periclase (MgO), Ti on the Mg site paired with B on the Mg site, charge -1, spin 1, about Cs symmetry, nucleus: Mg with 6 O at 1.96 to 2.14 Å, 6.64 Å from the atom with the most spin
functional: r²SCAN on HSE06 geometries
remark: the isotropic part lacks core polarization
isotropic hyperfine constant a(²⁵Mg): -1.47 MHz
axial component b of the ²⁵Mg hyperfine tensor (A_∥ = A_iso + 2b): -0.11 MHz